Calculated properties

Task: estimate the r2SCAN meta-GGA result for Sc₆MnRu₅ [Immm, No. 71].
Answer: Vzz at the Mn nucleus 1.63 ×10²¹ V/m², asymmetry parameter of the electric field gradient at Mn 0.13, Mn NQCC (absolute value) 13.0 MHz and highest-frequency Mn NQR line 3.88 MHz

Task: estimate the r2SCAN+U result for Li₄CrGeO₆ [C2, No. 5].
Answer: Vzz at the Cr nucleus -8.50 ×10²¹ V/m², asymmetry parameter of the electric field gradient at Cr 0.08, Cr NQCC (absolute value) 30.8 MHz, highest-frequency Cr NQR line 15.4 MHz, Vzz at the Ge nucleus 4.34 ×10²¹ V/m² and asymmetry parameter of the electric field gradient at Ge 0.00

Task: estimate the r2SCAN+rVV10 result for Na₂LiSb [P6₃/mmc, No. 194].
Answer: Vzz at the Na nucleus -0.35 ×10²¹ V/m², asymmetry parameter of the electric field gradient at Na 0.00, Na NQCC (absolute value) 0.893 MHz, highest-frequency Na NQR line 0.446 MHz, Vzz at the Li nucleus 0.24 ×10²¹ V/m² and asymmetry parameter of the electric field gradient at Li 0.00

Task: estimate the r2SCAN meta-GGA result for CaCu₂Sb₂ [P4/nmm, No. 129].
Answer: Vzz at the Ca nucleus 0.96 ×10²¹ V/m², asymmetry parameter of the electric field gradient at Ca 0.00, Ca NQCC (absolute value) 0.951 MHz and highest-frequency Ca NQR line 0.204 MHz